DFT results

[revPBE] hexagonal close-packed Al(10-10) surface, 12.4 Å thick film: work function φ = 3.99 eV [measured: Al (Fm-3m): work function = 4.25 eV]
[GGA-PBEsol] TaPO5(100) surface (P4/nmm), 12.9 Å thick film: E_vac − E_CBM = 5.15 eV
[GGA-PBE] orthorhombic PtSi(010) surface, 5.5 Å thick film: surface formation energy = 1.39 J/m2
[AM05] Cr2Tl (I4/mmm): average DOS within approximately ±0.4 eV of the Fermi level = 0.969 states/eV per atom
[GGA-PBEsol] hexagonal GeO2(0001) surface, 9.4 Å thick film: E_vac − E_CBM = 4.90 eV
[GGA-PBE] TiNb3Al2C2 (P3m1), neutral Va_{Nb} (site 2 of 3), relative to the pure elements, supercell of 32 atoms (remark: doubtful): formation enthalpy = 4.46 eV
[GGA-PBE] ZrSe (P63/mmc), Pb_{Zr}, 1 in every 18 substituted: unit-cell edge length a = 3.557 Å, unit-cell edge length c = 7.504 Å, mean dopant–neighbour distance over the 6 closest atoms = 2.962 Å, volume change per atom = 2.506 %
[r²SCAN] Pt3In7 (Im-3m) (remark: doubtful): average DOS within approximately ±0.4 eV of the Fermi level = 0.271 states/eV per atom
[MACE-MPA-0 (machine-learned potential)] Pb3STe2(100) surface (I4/mmm), 11.1 Å thick film: surface formation energy = 0.24 J/m2
[PET-OMat-S (machine-learned potential)] TaWMoN3 (R3), Pb substituting for W, under +0.75% of biaxial strain in the (0001) plane, 1 in 4: substitution energy = 4.31 eV
[r2SCAN+D4] InGaSe2 (R3m): hole conductivity effective mass (directional harmonic mean) = 0.205 m0
[PBE+D3(BJ)] Sn2SiGe3 (Cm) (remark: doubtful): average DOS within approximately ±0.2 eV of the Fermi level = 0.020 states/eV per atom
[GGA-PBE] MoSiC2 (P63mc), neutral C_{i}, relative to the pure elements, supercell of 32 atoms: formation enthalpy = 2.04 eV
[r²SCAN] MgCd2ZnO4 (Pmmm): mean bond length at the Cd site for 6-fold coordination = 2.261 Å
[DFT-LDA] 1T-PtSe2: average DOS within approximately ±0.2 eV of the Fermi level = 0.250 states/eV per atom, average Fermi velocity = 4.836 10⁵ m/s
[DFT-LDA] ordered CdS0.5Se0.5 (R3m), P_{Se} (site 2 of 2), P doping level: 12.5% (remark: doubtful: the moment doesn't fit the electron count, so bands are partly filled on this k-mesh): cell spin magnetic moment = 0.556 μ_B, largest on-site spin moment = 0.131 μ_B
[r²SCAN] Cs2AgF4(001) surface (I4/mmm), 7.4 Å thick film: average DOS within approximately ±0.2 eV of the Fermi level = 0.465 states/eV per atom
[PET-OMat-S (machine-learned potential)] Ru2CoCuAl8 (P4/mmm): bulk modulus B = 114 GPa
[HSE] GaAlNP(11-20) surface (P3m1), 10.6 Å thick film: E_vac − E_CBM = 4.29 eV
[DFT-LDA] Al2NP(11-20) surface (R-3m), 7.8 Å thick film: work function φ = 4.84 eV
[GGA-PBE] Bi3Sb3Se4Te5, sheet (remark: doubtful): ionization energy = 5.12 eV
[r²SCAN] hcp Pd(0001) surface, 11.4 Å thick film (remark: doubtful: it includes the strain energy of another functional's geometry): surface formation energy = 1.39 J/m2 [measured: Pd (fcc, Fm-3m): mean surface energy = 2.1 J/m²]
[GGA-PBEsol] ordered W0.25Mo0.75 (R-3m), neutral Mo_{W}, 32-atom supercell: average DOS within approximately ±0.4 eV of the Fermi level = 0.609 states/eV per atom
[GGA-PBEsol] CuCrS2 (R3m), neutral Cr_{Cu}, relative to the pure elements, supercell of 28 atoms: formation enthalpy = 0.74 eV
[PBE+D3] CdIn2(001) surface (C2/m), 22.8 Å thick film: work function φ = 3.97 eV
[r²SCAN] Tl4V2O7(10-10) surface (P-3m1), 15.8 Å thick film: calculated VBM–CBM gap = 2.82 eV
[PBE+D3(BJ)] wurtzite GeC: calculated smallest direct gap = 2.789 eV
[PW91] CoNiSi4 (P4/mmm), (101) surface, 9.3 Å film (remark: doubtful: it includes the strain energy of another functional's geometry): surface formation energy = 1.23 J/m2
[DFT-LDA] Ti2CN(11-20) surface (R-3m), 8.9 Å thick film: work function φ = 3.96 eV
[PBE+D3(BJ)] ordered SnS1.75Se0.25 (P1), Te_{S} (site 4 of 7), 1 in every 14 substituted: substitution energy = 0.89 eV
[PW91] Ti2N2O (Cmc21), (010) surface, 12.1 Å film: calculated VBM–CBM gap = 1.94 eV
[GGA-PBEsol] SnSi5Ge6 (P3m1), neutral Va_{Ge} (site 5 of 6), relative to the pure elements, supercell of 48 atoms (remark: doubtful): formation enthalpy = 0.65 eV